r2SCAN+rVV10 gives a surface Si atom (bonded to H and 3 Si; 1.7 Å below the surface's top heavy atom; one of 4 alike) of Si(100)-(2×1), with one NH2 and one H on each dimer, and every NH2 on the same side of the row a length of the Si–H bond of 1.50 Å, a lower end of the Si–Si bond-length range of 2.35 Å and a d_max(Si–Si) of 2.42 Å.